{"compound": "orthorhombic MgCuAg", "space_group": "Imma", "method": "PET-OMat-S (machine-learned potential)", "incompressibility [GPa]": 78}
{"compound": "monoclinic MgGe2O5", "space_group": "Pc", "method": "SevenNet-0 (machine-learned potential)", "incompressibility [GPa]": 78}
{"compound": "tetragonal RhNiAl2", "space_group": "P4/mmm", "method": "PET-OMat-S (machine-learned potential)", "incompressibility [GPa]": 172}
{"compound": "trigonal ordered ZnSe0.5Te0.5", "space_group": "P3m1", "method": "DFT-PBEsol", "incompressibility [GPa]": 56}
{"compound": "rhombohedral TaV2B6", "space_group": "R-3m", "method": "DFT-r2SCAN", "incompressibility [GPa]": 299}
{"compound": "Co4NiCu", "space_group": "Cm", "method": "EAM (force field)", "incompressibility [GPa]": 172}
{"compound": "cubic ordered PtAl1.5Ga0.5", "space_group": "Pn-3m", "method": "DFT-PBEsol", "incompressibility [GPa]": 140}
{"compound": "rhombohedral Ti2Ta3Nb2C7", "space_group": "R3m", "method": "MACE-MPA-0 (machine-learned potential)", "incompressibility [GPa]": 326}